DFT results

Compound; Case; Method; Remark; Result
amorphous InGaZnO4 of low density (4.75 g/cm³); "O atom (bonded to 1 In, 1 Ga and 1 Zn; 3.97 Å from the defect) at an O vacancy holding one H (charge +1; as H on metal; the missing O was bonded to 1 In, 1 Ga and 1 Zn; nearest metals In at 2.0 Å, Zn at 2.0 Å, Ga at 3.4 Å, In at 3.6 Å and Zn at 4.1 Å)"; HSE06 on r2SCAN geometries; "such values missed their lab check; a learned potential made the glass"; ¹⁷O quadrupole coupling C_Q (eQV_zz/h) -6.14 MHz
a-SiO2 with 1.4 free OH/nm²; ligand transfer O* + SF4 → O-SF3* + F*, which hands F to a top Si atom (originally bonded to 4 O), 1.45 nm² supercell; ωB97M-V//r2SCAN+rVV10; "not checked against measurements; one patch of a glass that a learned potential made; other bonds change too; the site is in a strained three-membered ring; the surface is metastable, as it has a lower form"; energy of reaction, separated reactants to product -1.72 eV
monoclinic HfO2; Os_Hf, overall spin moment 1 μB when the defect charge is -3, 0 μB when it is -4, metastable arrangement when it is -3; HSE06; one charge is never the lowest (negative U); "(−3/−4) charge transition level above the VBM 4.31 eV; (−3/−4) charge transition level below the CBM 1.41 eV"
reaction Ru(CH2CHCH2)2(cod)* + O* → Ru(CH2CHCH2)(CH2CCH2)(cod)* + OH* on Ru(0001); cod: 1,5-cyclooctadiene; harmonic transition-state theory on RPBE//rev-vdW-DF2; a bond is so stretched that an adsorbate may be little more than its pieces; common logarithm of the rate constant of the back reaction in s⁻¹ per site, at 300 °C and unit coverages -0.6